ScGeSbTe4 (R3m), Hg substituting for Sb, 1 in 4 / PBE / density of electronic states g(E) within roughly 0.4 eV on either side of the Fermi level: 0.145 states/eV per atom
orthorhombic SrAg$_{2}$ (#74), V$_{\mathrm{Sr}}^{0}$ center, 24 atoms/cell / PBE / density of electronic states g(E) within roughly 0.4 eV on either side of the Fermi level: 0.357 states/eV per atom
monoclinic Co$_{3}$NiSi$_{2}$ (#11) / r2SCAN+rVV10 / density of electronic states g(E) within roughly 0.4 eV on either side of the Fermi level: 0.779 states/eV per atom
tetragonal Au$_{3}$Cu (#123) / PBE / density of electronic states g(E) within roughly 0.4 eV on either side of the Fermi level: 0.284 states/eV per atom
orthorhombic W$_{3}$VS$_{8}$ (#25), W$_{\mathrm{i}}^{0}$ center, 24 atoms/cell / r²SCAN (remark: doubtful: the cells may differ in a second way, such as a distortion that only some of them made, so their differences needn't come from the stated change) / density of electronic states g(E) within roughly 0.4 eV on either side of the Fermi level: 0.154 states/eV per atom
cubic Si$_{4}$Ge$_{3}$C (#215), N$_{\mathrm{Ge}}$ center, 1 of 12 replaced / PBE / density of electronic states g(E) within roughly 0.4 eV on either side of the Fermi level: 0.149 states/eV per atom
CuPt-ordered GaAs$_{0.5}$Sb$_{0.5}$ (#160), S$_{\mathrm{As}}$ center, 1 of 7 replaced / PBE+D3 (remark: doubtful) / density of electronic states g(E) within roughly 0.4 eV on either side of the Fermi level: 0.117 states/eV per atom
tetragonal KNi$_{2}$Se$_{2}$ (#139) / r²SCAN / density of electronic states g(E) within roughly 0.4 eV on either side of the Fermi level: 1.083 states/eV per atom
rhombohedral ordered In$_{0.5}$Ga$_{0.5}$As$_{0.5}$Sb$_{0.5}$ (#160), Mg$_{\mathrm{In}}$ center, 1 of 7 replaced / PBE (remark: doubtful) / density of electronic states g(E) within roughly 0.4 eV on either side of the Fermi level: 0.156 states/eV per atom
monoclinic ordered Sn$_{0.1}$Ge$_{0.9}$ (#8), V$_{\mathrm{Ge}}^{0}$ center (site 8 of 9), 30 atoms/cell / AM05 / density of electronic states g(E) within roughly 0.4 eV on either side of the Fermi level: 0.230 states/eV per atom
hexagonal Pd$_{2}$Si (#189), Ge$_{\mathrm{Si}}$ center (site 1 of 2), 11.1% Ge substitution / PBEsol / density of electronic states g(E) within roughly 0.4 eV on either side of the Fermi level: 0.203 states/eV per atom
trigonal ordered PtS$_{0.75}$Se$_{1.25}$ (#156), Fe$_{\mathrm{Pt}}$ center (site 4 of 4), 1 of 12 replaced / r2SCAN+rVV10 / density of electronic states g(E) within roughly 0.4 eV on either side of the Fermi level: 0.186 states/eV per atom / degree of spin polarisation around E$_{F}$: -16.60 % / total spin moment per cell: 1.093 μB / highest spin moment of any atom: 1.222 μB
trigonal ordered In$_{0.5}$Ga$_{0.5}$P$_{0.5}$Sb$_{0.5}$ (#156), In$_{\mathrm{Sb}}^{0}$ center, 36 atoms/cell / rSCAN / density of electronic states g(E) within roughly 0.4 eV on either side of the Fermi level: 0.168 states/eV per atom
tetragonal IrCuAl$_{4}$ (#97) / PBE / density of electronic states g(E) within roughly 0.4 eV on either side of the Fermi level: 0.402 states/eV per atom
Na3AgIn2 (Fd-3m), neutral Ag vacancy, 24-atom cell / LAK (remark: doubtful: the average over energy may be far from the value at the Fermi level itself, and can even change the other way) / density of electronic states g(E) within roughly 0.4 eV on either side of the Fermi level: 0.326 states/eV per atom
hexagonal NbWMo$_{2}$Se$_{8}$ (#187), As$_{\mathrm{Se}}$ center (site 4 of 4), 1 of 24 replaced / rev-vdW-DF2 / density of electronic states g(E) within roughly 0.4 eV on either side of the Fermi level: 0.367 states/eV per atom
trigonal TiMoS$_{2}$Se$_{2}$ (#156), Se$_{\mathrm{S}}^{0}$ center (next to 3 Ti), 24 atoms/cell / GFN1-xTB (tight binding) (remark: doubtful: it relaxed to a cell whose proportions differ from the given one's by over 8%) / density of electronic states g(E) within roughly 0.4 eV on either side of the Fermi level: 0.524 states/eV per atom
TaRu3 (Pm-3m) / LAK / density of electronic states g(E) within roughly 0.4 eV on either side of the Fermi level: 1.034 states/eV per atom
MnFe2Co4Ni5 (Pmmm), Cu substituting for Co (next to 4 Fe and 8 Ni), 12.5% Cu / r²SCAN / density of electronic states g(E) within roughly 0.4 eV on either side of the Fermi level: 0.682 states/eV per atom / degree of spin polarisation around E$_{F}$: -53.59 % / total spin moment per cell: 37.05 μB / highest spin moment of any atom: 3.255 μB
tetragonal Au$_{3}$Ag$_{2}$Cu$_{7}$ (#115) / PBE (remark: doubtful) / density of electronic states g(E) within roughly 0.4 eV on either side of the Fermi level: 0.244 states/eV per atom
MnP-type NiGe, Al$_{\mathrm{Ge}}$ center, 1 of 16 replaced / r²SCAN / density of electronic states g(E) within roughly 0.4 eV on either side of the Fermi level: 0.298 states/eV per atom
cubic Lu$_{2}$AgTl (#225), Au$_{\mathrm{Ag}}$ center, 25% Au substitution / WC / density of electronic states g(E) within roughly 0.4 eV on either side of the Fermi level: 0.719 states/eV per atom
YRu3B2 (P6/mmm), P substituting for B, 8.33% P / PBE / density of electronic states g(E) within roughly 0.4 eV on either side of the Fermi level: 0.620 states/eV per atom
monoclinic ordered Ge$_{0.5}$Si$_{4.5}$C$_{2}$ (#8), Si$_{\mathrm{i}}^{0}$ center, 42 atoms/cell / PBEsol / density of electronic states g(E) within roughly 0.4 eV on either side of the Fermi level: 0.146 states/eV per atom
orthorhombic TiTaSi$_{4}$ (#22) / PBEsol / density of electronic states g(E) within roughly 0.4 eV on either side of the Fermi level: 0.274 states/eV per atom
monoclinic In$_{2}$Al$_{2}$Ga$_{4}$As$_{5}$N$_{3}$ (#6) / r²SCAN / density of electronic states g(E) within roughly 0.4 eV on either side of the Fermi level: 0.059 states/eV per atom / energy relative to the composition-weighted average of In$_{2}$Ga$_{6}$As$_{5}$N$_{3}$ and In$_{2}$Al$_{6}$As$_{5}$N$_{3}$ in their Pm forms: 19.85 meV atom⁻¹
tetragonal WGeSi (#123), Zn$_{\mathrm{Si}}$ center, 25% Zn substitution / SCAN / density of electronic states g(E) within roughly 0.4 eV on either side of the Fermi level: 0.305 states/eV per atom
orthorhombic Ru$_{2}$RhPt (#25), Au$_{\mathrm{Ru}}$ center (next to 2 Pt, 4 Rh and 6 Ru), 25% Au substitution / PBE / density of electronic states g(E) within roughly 0.4 eV on either side of the Fermi level: 1.402 states/eV per atom
cubic Zr$_{4}$C$_{3}$N (#221) / rVV10 (remark: doubtful) / density of electronic states g(E) within roughly 0.4 eV on either side of the Fermi level: 0.207 states/eV per atom
Ni2CuAl3 (Cmmm) / LDA (VWN) / density of electronic states g(E) within roughly 0.4 eV on either side of the Fermi level: 0.297 states/eV per atom
hexagonal Ta$_{2}$NbN$_{3}$ (#174) / rev-vdW-DF2 / density of electronic states g(E) within roughly 0.4 eV on either side of the Fermi level: 0.122 states/eV per atom
tetragonal ZrTaC$_{2}$ (#123), V$_{\mathrm{Zr}}^{0}$ center, 32 atoms/cell / LAK / density of electronic states g(E) within roughly 0.4 eV on either side of the Fermi level: 0.221 states/eV per atom